Computed values

Calculations on the band of the C-H stretch of CH3 bonded to N (the lower in wavenumber of 2 such; 2 modes per cell) at the reacting site before the step NMe2* → MeN=CH2* + H* (earlier: NMe2 is adsorbed alone) on bare Ru(0001) (1.0 nm² cell) with rev-vdW-DF2 (remark: such values missed their lab check in r2SCAN+rVV10) yield a harmonic wavenumber (intensity-weighted mean) of 2708 cm-1.